PtCu in P-6m2; PET-MAD-S 1.6 (machine-learned potential); atomic volume: 14 Å^3/atom
Co2Cu in P2/m; DFT (PBE); atomic volume: 11 Å^3/atom